Computed values

HgCoC4N4Se4 (I-4) / HSE06 / conduction-band effective mass 4.46 m0
NaIn2Br3 (Immm) / LAK / conduction-band effective mass 0.48 m0